Calculated properties

Compound; System; Method; Result
third transition state in the aqueous cleavage of the Si-O bond of Si(NH2)2(OH)-OSiH3 (a cluster model of silicon oxynitride) by HF2⁻; "3 further explicit waters, etchant at 1 mol/L, associative path; at this point: 2 H transfers"; ωB97M-V/SMD//B3LYP-D4; "Si-O Wiberg bond order (bond to the leaving group) 0.56; intrinsic atomic orbital charge on the central Si 1.82 e; intrinsic atomic orbital charge on the leaving O -1.05 e"
first intermediate (INT1) of the Si(OSiH3)2Cl-OSiH3 + HF2⁻ reaction in water (Si–O bond cleavage, cluster model of SiO2); "3 further explicit waters, etchant at 1 mol/L, associative path; at this point: adduct"; ωB97M-V/SMD//B3LYP-D4; "Si-O Wiberg bond order (bond to the leaving group) 0.73; intrinsic atomic orbital charge on the central Si 1.82 e; intrinsic atomic orbital charge on the leaving O -1.01 e; Si-F Wiberg bond order (new bond) 0.47"
the second transition state in the aqueous cleavage of the Si-O bond of Si(OH)2F-OSi(OH)3 (a cluster model of SiO2) by water (helped by F⁻); "3 further explicit waters, etchant at 1 mol/L, associative path; at this point: H transfer"; ωB97M-V/SMD//B3LYP-D4; "Si-O Wiberg bond order (bond to the leaving group) 0.67; intrinsic atomic orbital charge on the central Si 1.92 e; intrinsic atomic orbital charge on the leaving O -1.03 e"
the second intermediate in the aqueous cleavage of the Si-O bond of Si(OSiH3)(OH)2-OSiH3 (a cluster model of SiO2) by H3PO4; "3 further explicit waters, etchant at 1 mol/L, associative path; at this point: adduct"; ωB97M-V/SMD//B3LYP-D4; "Si-O Wiberg bond order (bond to the leaving group) 0.39; intrinsic atomic orbital charge on the central Si 1.88 e; intrinsic atomic orbital charge on the leaving O -0.84 e"
first transition state in the aqueous cleavage of the Si-O bond of Si(OH)F2-OSiH3 (a cluster model of SiO2) by NH2OH (by its O); "3 further explicit waters, etchant at 1 mol/L, associative path; at this point: Si-O forms"; ωB97M-V/SMD//B3LYP-D4; "Si-O Wiberg bond order (bond to the leaving group) 0.72; intrinsic atomic orbital charge on the central Si 1.99 e; intrinsic atomic orbital charge on the leaving O -1.02 e; Si-O Wiberg bond order (forming bond) 0.22"
second transition state in the aqueous cleavage of the Si-O bond of Si(OSiH3)2(CH3)-OSiH3 (a cluster model of a low-k organosilicate) by water; "3 further explicit waters, in pure water, associative path; at this point: H transfer"; ωB97M-V/SMD//B3LYP-D4; "Si-O Wiberg bond order (bond to the leaving group) 0.51; intrinsic atomic orbital charge on the central Si 1.77 e; intrinsic atomic orbital charge on the leaving O -1.01 e"
third transition state in the aqueous cleavage of the Si-O bond of Si(OH)3-OSi(OH)3 (a cluster model of SiO2) by acetic acid; "3 further explicit waters, etchant at 1 mol/L, associative path; at this point: Si-O breaks"; ωB97M-V/SMD//B3LYP-D4; "Si-O Wiberg bond order (bond to the leaving group) 0.21; intrinsic atomic orbital charge on the central Si 1.91 e; intrinsic atomic orbital charge on the leaving O -0.88 e"
second transition state in the aqueous cleavage of the Si-O bond of Si(OH)3-OZr(OH)3 (a cluster model of a silicate of Zr) by H3PO4; "3 further explicit waters, etchant at 1 mol/L, associative path; at this point: Si-O breaks"; ωB97M-V/SMD//B3LYP-D4; "Si-O Wiberg bond order (bond to the leaving group) 0.19; intrinsic atomic orbital charge on the central Si 1.91 e; intrinsic atomic orbital charge on the leaving O -0.81 e"